First-principles data

Within r²SCAN+rVV10, Sc-for-Al substitution at the (21-30) 180° domain wall of wurtzite-structure AlN (inversion domain boundary (IDB*) stepping via migration of its kinks, kink spacing 2½ cells, -2% biaxial strain normal to the polar axis, q = 0, 81 Å² of wall per defect) is found to have a distance from Sc to its nearest bonded neighbor at the lowest-energy domain-wall site of 2.02 Å, a Sc Bader charge at the energetically favoured wall site of 1.87 e, a minimum Sc bond length in the lower-energy domain of 2.01 Å and a QTAIM (Bader) net charge of Sc in its favored domain of 1.87 e.